{"formula": "slab model of the monoclinic ZrO2 (100) surface (P21/c, free-standing, 6 cation layers)", "case": "after adsorption of 2 HF per 28 Å² on each of the two surfaces", "xc": "r²SCAN+rVV10", "remark": "not checked against measurements", "surface energy per unit area (mean of both faces, relative to the crystal and free HF at 0 K) [J/m²]": -0.7, "relative energy (references: bulk monoclinic P21/c and free HF, 0 K) [meV per cation]": -215.2, "integral adsorption energy per HF, starting from the uncovered film (negative for exothermic uptake) [eV]": -2.332}